Computed values

amorphous ternary oxide containing indium and gallium in a mole ratio of 1 to 2, O atom (bonded to 2 In and 1 Ga; 3.74 Å from the defect) at interstitial H (charge -1; as a hydroxyl; nearest metals Ga at 2.3 Å, Ga at 2.5 Å, Ga at 2.5 Å, Ga at 2.6 Å and In at 3.0 Å) | DFT (r2SCAN) (remark: such values missed their lab check; a learned potential made the glass; metals trap two of the electrons, and in HSE06 such forms are almost never as stable as charge +1; includes a lasting rearrangement of the glass) | C_Q (e²qQ/h) of ¹⁷O: 5.67 MHz | EFG tensor asymmetry: 0.43
amorphous ternary oxide containing indium and zinc in a mole ratio of 1 to 1, O atom (bonded to 4 In; 3.13 Å from the defect) at an O vacancy holding two H (charge +2; as one H on metal and a hydroxyl; the missing O was bonded to 3 In and 1 Zn; nearest metals Zn at 1.8 Å, In at 2.2 Å, In at 2.3 Å, In at 2.8 Å and In at 3.0 Å) | DFT (r2SCAN) (remark: such values missed their lab check; a learned potential made the glass) | C_Q (e²qQ/h) of ¹⁷O: -3.35 MHz | EFG tensor asymmetry: 0.56
amorphous ternary oxide containing indium and zinc in a mole ratio of 2 to 1, O atom (bonded to 3 In and 1 Zn; 3.70 Å from the defect) at interstitial H (charge +1; as a hydroxyl; nearest metals Zn at 2.4 Å, In at 2.5 Å, In at 2.6 Å, In at 2.7 Å and Zn at 2.8 Å) | LAK on r²SCAN geometries (remark: such values missed their lab check; a learned potential made the glass) | C_Q (e²qQ/h) of ¹⁷O: -1.99 MHz
amorphous ternary oxide containing indium and zinc in a mole ratio of 1 to 2, O atom (bonded to 2 In and 2 Zn; 3.23 Å from the defect) at an O vacancy holding two H (charge 0; as two H on metals; the missing O was bonded to 2 In and 2 Zn; nearest metals In at 2.1 Å, Zn at 2.2 Å, Zn at 2.4 Å, In at 2.8 Å and Zn at 3.0 Å) | HSE06 on r²SCAN geometries (remark: such values missed their lab check; a learned potential made the glass; includes a lasting rearrangement of the glass) | C_Q (e²qQ/h) of ¹⁷O: 2.15 MHz